Computed values

[PBE] Si2GeS6 (C2) (remark: doubtful): hole effective mass m_h* harmonically averaged over directions = 2.913 m_e
[LDA] Pb5SnO6 (Pm), sheet, 1 layer: hole effective mass m_h* harmonically averaged over directions = 5.748 m_e
[SCAN] MgVAsO6 (Cm) (remark: doubtful): hole effective mass m_h* harmonically averaged over directions = 5.609 m_e
[PBE] SnGe3Hf2N8 (Pm) (remark: doubtful): hole effective mass m_h* harmonically averaged over directions = 2.258 m_e
[r2SCAN+rVV10] W4TeS3Se4 (Pm): hole effective mass m_h* harmonically averaged over directions = 0.875 m_e, alloy formation enthalpy from the Pm parent compounds WSSe and WTeSe = 2.033 meV per atom
[rSCAN] Mg6TeSeO12 (R-3) (remark: doubtful): hole effective mass m_h* harmonically averaged over directions = 4.528 m_e
[PBE] Li2GeSeS2 (Cc): hole effective mass m_h* harmonically averaged over directions = 1.362 m_e, alloy formation enthalpy from the Cc parent compounds Li2GeS3 and Li2GeSe3 = 10.94 meV per atom
[r2SCAN+rVV10] InGaS2 (R3m): hole effective mass m_h* harmonically averaged over directions = 0.345 m_e